DFT results

Crystal, System, Method, Al-O bond distance [Å], Minimum bond distance r_min(Al–C) [Å], Longest Al–C bond [Å], Adsorbate–surface Al–O bond length [Å], Vertical distance above the highest heavy atom of the adsorbate-free surface [Å]
"hydroxylated α-Al2O3(0001), with 15.3 bridging OH per nm²", "Al atom (bonded to O and 2 C, and to O of the surface) of intact adsorbed AlMe2(OiPr), coverage 0.73 per nm²", r²SCAN+rVV10, 1.78, 1.97, 1.98, 1.91, 2.0